{"compound": "corundum (aluminum(III) oxide)", "system": "F_O-Hf_Al associate, charge +1, spin 1/2, about C1 symmetry, nucleus: O with 3 Al at 1.81 to 1.96 Å and 1 Hf at 2.12 Å, 2.12 Å from the atom with the most spin", "method": "hybrid DFT (HSE06)", "smallest-magnitude principal value of the ¹⁷O hyperfine tensor [MHz]": -15.8, "oxygen-17 hyperfine interaction tensor eigenvalue with the middle absolute value [MHz]": -17.0, "largest-magnitude principal value of the ¹⁷O hyperfine tensor [MHz]": -40.6, "A_iso^core(¹⁷O) [MHz]": 4.37}
{"compound": "ordered Hf0.5Zr0.5O2", "space_group": "Pc", "system": "Al_Zr-Al_Zr associate, polar orthorhombic phase, Hf and Zr in alternate (001) planes, charge -1, spin 1/2, about C1 symmetry, nucleus: O with 1 Al at 2.04 Å, 1 Zr at 2.04 Å, 1 Hf at 2.14 Å and 1 O at 2.24 Å, 2.24 Å from the atom with the most spin", "method": "hybrid DFT (HSE06)", "remark": "this charge is never the stable one", "smallest-magnitude principal value of the ¹⁷O hyperfine tensor [MHz]": -24.1, "oxygen-17 hyperfine interaction tensor eigenvalue with the middle absolute value [MHz]": -24.9, "largest-magnitude principal value of the ¹⁷O hyperfine tensor [MHz]": -131, "A_iso^core(¹⁷O) [MHz]": 30.0}
{"compound": "bixbyite yttrium sesquioxide", "system": "Ca_Y-Zr_Y associate, charge -1, spin 1/2, on the Y site with 6 O at a mean 2.28 Å and the Y site with 6 O at a mean 2.28 Å, about C1 symmetry, nucleus: O with 1 Zr at 2.15 Å and 3 Y at 2.25 to 2.32 Å, 2.15 Å from the atom with the most spin", "method": "hybrid DFT (HSE06)", "smallest-magnitude principal value of the ¹⁷O hyperfine tensor [MHz]": -6.03, "oxygen-17 hyperfine interaction tensor eigenvalue with the middle absolute value [MHz]": -6.43, "largest-magnitude principal value of the ¹⁷O hyperfine tensor [MHz]": -19.8, "A_iso^core(¹⁷O) [MHz]": 2.53}
{"compound": "baddeleyite-type hafnium(IV) oxide", "system": "In_Hf-Si_Hf associate, charge 0, spin 1/2, about C1 symmetry, nucleus: O with 1 Si at 1.83 Å and 2 Hf at 2.11 Å, 2.48 Å from the atom with the most spin", "method": "hybrid DFT (HSE06)", "remark": "a lower, rearranged state exists", "smallest-magnitude principal value of the ¹⁷O hyperfine tensor [MHz]": 0.39, "oxygen-17 hyperfine interaction tensor eigenvalue with the middle absolute value [MHz]": 0.46, "largest-magnitude principal value of the ¹⁷O hyperfine tensor [MHz]": -9.07, "A_iso^core(¹⁷O) [MHz]": 2.38}
{"compound": "anatase (titanium(IV) oxide)", "system": "point defect Co_Ti, charge +2, spin 3/2, about C1 symmetry, nucleus: O with 1 Co at 1.78 Å and 2 Ti at 2.20 to 2.38 Å, 1.78 Å from the atom with the most spin", "method": "hybrid DFT (HSE06)", "remark": "a lower, rearranged state exists", "smallest-magnitude principal value of the ¹⁷O hyperfine tensor [MHz]": 14.7, "oxygen-17 hyperfine interaction tensor eigenvalue with the middle absolute value [MHz]": 23.3, "largest-magnitude principal value of the ¹⁷O hyperfine tensor [MHz]": -103, "A_iso^core(¹⁷O) [MHz]": 39.4}
{"compound": "beta-Ga2O3", "space_group": "C2/m", "system": "Cl on O's site next to N on O's site, charge +1, spin 1/2, on the O site with 3 Ga at a mean 1.91 Å and the O site with 3 Ga at a mean 1.87 Å, about C1 symmetry, nucleus: O with 3 Ga at 1.84 to 1.97 Å, 2.67 Å from the atom with the most spin", "method": "hybrid DFT (HSE06)", "smallest-magnitude principal value of the ¹⁷O hyperfine tensor [MHz]": -12.2, "oxygen-17 hyperfine interaction tensor eigenvalue with the middle absolute value [MHz]": -12.3, "largest-magnitude principal value of the ¹⁷O hyperfine tensor [MHz]": -41.1, "A_iso^core(¹⁷O) [MHz]": 7.81}
{"compound": "bixbyite diindium trioxide", "space_group": "Ia-3", "system": "point defect Cd_In, charge 0, spin 1/2, on the In site with 6 O at a mean 2.19 Å, about C2 symmetry, nucleus: O with 1 Cd at 2.14 Å and 3 In at 2.19 to 2.24 Å, with the most spin, mean of 2 alike", "method": "hybrid DFT (HSE06)", "smallest-magnitude principal value of the ¹⁷O hyperfine tensor [MHz]": 11.4, "oxygen-17 hyperfine interaction tensor eigenvalue with the middle absolute value [MHz]": 11.8, "largest-magnitude principal value of the ¹⁷O hyperfine tensor [MHz]": -112, "A_iso^core(¹⁷O) [MHz]": 36.4}
{"compound": "alpha-quartz silicon(IV) oxide", "space_group": "P3_221", "system": "Hf_Si-Zr_Si associate, charge +1, spin 1/2, about C1 symmetry, nucleus: O with 1 Si at 1.62 Å and 1 Zr at 1.93 Å, 2.48 Å from the atom with the most spin", "method": "hybrid DFT (HSE06)", "smallest-magnitude principal value of the ¹⁷O hyperfine tensor [MHz]": -7.24, "oxygen-17 hyperfine interaction tensor eigenvalue with the middle absolute value [MHz]": -7.75, "largest-magnitude principal value of the ¹⁷O hyperfine tensor [MHz]": -41.8, "A_iso^core(¹⁷O) [MHz]": 9.28}
{"compound": "m-zirconium(IV) oxide", "system": "Cl_O-Ga_Zr associate, charge -1, spin 1/2, on the O site with 3 Zr at a mean 2.09 Å, about C1 symmetry, nucleus: O with 4 Zr at 2.12 to 2.30 Å, 2.12 Å from the atom with the most spin", "method": "hybrid DFT (HSE06)", "remark": "this charge is never the stable one", "smallest-magnitude principal value of the ¹⁷O hyperfine tensor [MHz]": 6.55, "oxygen-17 hyperfine interaction tensor eigenvalue with the middle absolute value [MHz]": 9.06, "largest-magnitude principal value of the ¹⁷O hyperfine tensor [MHz]": -12.0, "A_iso^core(¹⁷O) [MHz]": 3.09}
{"compound": "magnesium monoxide", "system": "Ga_Mg-H_i associate, charge -1, spin 1/2, about C3v symmetry, nucleus: O with 5 Mg at 2.01 to 2.11 Å and 1 Ga at 2.28 Å, 2.28 Å from the atom with the most spin, mean of 3 alike", "method": "hybrid DFT (HSE06)", "remark": "this charge is never the stable one", "smallest-magnitude principal value of the ¹⁷O hyperfine tensor [MHz]": -120, "oxygen-17 hyperfine interaction tensor eigenvalue with the middle absolute value [MHz]": -120, "largest-magnitude principal value of the ¹⁷O hyperfine tensor [MHz]": -161, "A_iso^core(¹⁷O) [MHz]": 8.94}
{"compound": "hexagonal lanthanum sesquioxide", "space_group": "P-3m1", "system": "N_O-H_i associate, charge -1, spin 1/2, on the O site with 6 La at a mean 2.73 Å, about C3v symmetry, nucleus: O with 4 La at 2.30 to 2.42 Å and 1 H at 2.64 Å, 2.64 Å from the atom with the most spin, mean of 3 alike", "method": "hybrid DFT (HSE06)", "remark": "this charge is never the stable one", "smallest-magnitude principal value of the ¹⁷O hyperfine tensor [MHz]": 0.92, "oxygen-17 hyperfine interaction tensor eigenvalue with the middle absolute value [MHz]": 1.01, "largest-magnitude principal value of the ¹⁷O hyperfine tensor [MHz]": -10.8, "A_iso^core(¹⁷O) [MHz]": 2.82}
{"compound": "zinc monoxide", "system": "Mg_Zn-Sn_Zn associate, charge +1, spin 1/2, about Cs symmetry, nucleus: O with 4 Zn at 1.96 to 1.99 Å, 3.79 Å from the atom with the most spin", "method": "hybrid DFT (HSE06)", "remark": "probably depends on the cell's size", "smallest-magnitude principal value of the ¹⁷O hyperfine tensor [MHz]": -18.1, "oxygen-17 hyperfine interaction tensor eigenvalue with the middle absolute value [MHz]": -18.1, "largest-magnitude principal value of the ¹⁷O hyperfine tensor [MHz]": -20.5, "A_iso^core(¹⁷O) [MHz]": 0.06}
{"compound": "rutile germanium(IV) oxide", "space_group": "P4_2/mnm", "system": "As_Ge-As_Ge associate, charge +1, spin 1/2, about C2v symmetry, nucleus: O with 2 Ge at 1.87 to 1.88 Å and 1 As at 1.94 Å, 1.94 Å from the atom with the most spin, mean of 2 alike", "method": "hybrid DFT (HSE06)", "remark": "this charge is never the stable one", "smallest-magnitude principal value of the ¹⁷O hyperfine tensor [MHz]": -104, "oxygen-17 hyperfine interaction tensor eigenvalue with the middle absolute value [MHz]": -105, "largest-magnitude principal value of the ¹⁷O hyperfine tensor [MHz]": -139, "A_iso^core(¹⁷O) [MHz]": 7.51}
{"compound": "hafnon (hafnium(IV) silicate)", "system": "Ti_Hf-V_Hf associate, charge -1, spin 1/2, about C1 symmetry, nucleus: O with 1 Si at 1.63 Å and 2 Hf at 2.11 to 2.33 Å, 2.69 Å from the atom with the most spin", "method": "hybrid DFT (HSE06)", "remark": "this charge is never the stable one", "smallest-magnitude principal value of the ¹⁷O hyperfine tensor [MHz]": -1.19, "oxygen-17 hyperfine interaction tensor eigenvalue with the middle absolute value [MHz]": -1.34, "largest-magnitude principal value of the ¹⁷O hyperfine tensor [MHz]": -22.6, "A_iso^core(¹⁷O) [MHz]": 5.63}
{"compound": "ZrSiO4", "space_group": "I41/amd", "system": "P on Si's site next to P on Si's site, charge +1, spin 1/2, about Cs symmetry, nucleus: O with 1 P at 1.52 Å and 2 Zr at 2.27 to 2.34 Å, 2.27 Å from the atom with the most spin", "method": "hybrid DFT (HSE06)", "remark": "this charge is never the stable one", "smallest-magnitude principal value of the ¹⁷O hyperfine tensor [MHz]": 5.33, "oxygen-17 hyperfine interaction tensor eigenvalue with the middle absolute value [MHz]": 7.56, "largest-magnitude principal value of the ¹⁷O hyperfine tensor [MHz]": 8.48, "A_iso^core(¹⁷O) [MHz]": 0.11}
{"compound": "indium gallium zinc oxide", "space_group": "P2/m", "system": "Hf_In-Zn_Ga associate, Ga and Zn ordered in rows, charge +1, spin 1/2, on the In site with 6 O at a mean 2.19 Å, about Cs symmetry, nucleus: O with 1 Ga at 1.95 Å and 3 In at 2.18 to 2.25 Å, 2.69 Å from the atom with the most spin", "method": "hybrid DFT (HSE06)", "smallest-magnitude principal value of the ¹⁷O hyperfine tensor [MHz]": 2.95, "oxygen-17 hyperfine interaction tensor eigenvalue with the middle absolute value [MHz]": 3.05, "largest-magnitude principal value of the ¹⁷O hyperfine tensor [MHz]": -15.9, "A_iso^core(¹⁷O) [MHz]": 5.12}